r²SCAN+U run on F7Fe2 (space group P21) finished: volume per atom = 12.7 A^3/atom
r²SCAN+rVV10 run on ThNbSe2Br6 (space group C2/m) finished: volume per atom = 29.0 A^3/atom